Calculated properties

| Crystal | Symmetry | Case | Method | Median phonon mean free path for heat conduction [nm] | v_median of heat-carrying phonons [km s⁻¹] | κ-weighted median phonon relaxation time [ps] |
|---|---|---|---|---|---|---|
| Ag4GeP10 | R3m | at 300 K | r2SCAN | 51 | 2.4 | 14 |